Computed values

| compound | case | method | remark | ¹⁷O quadrupolar coupling constant C_Q [MHz] |
|---|---|---|---|---|
| amorphous InGaZnO_x (In/Ga/Zn molar ratio 1/3/2) | O atom (bonded to 1 In and 2 Ga at 1.85 to 2.14 Å) (the lower in coupling of 2 such), quenched structure 7, no defects | HSE06 on r²SCAN geometries | such values missed their lab check; a learned potential made the glass | 3.79 |
| low-density non-crystalline InGaZnO4 (mass density 5.53 g/cm³) | O atom (bonded to 1 Ga and 3 Zn; 3.15 Å from the defect) at interstitial H (charge -1; as a hydroxyl; nearest metals Zn at 2.5 Å, Zn at 2.5 Å, Zn at 2.7 Å, Zn at 3.2 Å and Zn at 3.6 Å) | HSE06 on r²SCAN geometries | such values missed their lab check; a learned potential made the glass; it may ionize in a larger cell; metals trap two of the electrons, and in HSE06 such forms are almost never as stable as charge +1; includes a lasting rearrangement of the glass | -2.54 |
| a-InZnO (In:Zn = 1:1) | O atom (bonded to 3 In; 3.61 Å from the defect) at an O vacancy (charge +2; the missing O was bonded to 4 In; nearest metals In at 2.3 Å, In at 2.3 Å, In at 2.3 Å, In at 2.5 Å and In at 3.3 Å) | LAK on r²SCAN geometries | such values missed their lab check; a learned potential made the glass; the structure isn't a minimum in HSE06; includes a lasting rearrangement of the glass | 3.81 |
| a-InGaO (In:Ga = 1:2) | O atom (bonded to 3 Ga; 2.31 Å from the defect) at an O vacancy holding one H (charge -1; as H on metal; the missing O was bonded to 4 Ga; nearest metals Ga at 1.7 Å, Ga at 2.0 Å, Ga at 2.2 Å, Ga at 2.2 Å and Ga at 3.3 Å) | HSE06 on r²SCAN geometries | such values missed their lab check; a learned potential made the glass; it may ionize in a larger cell; metals trap two of the electrons, and in HSE06 such forms are almost never as stable as charge +1 | 5.00 |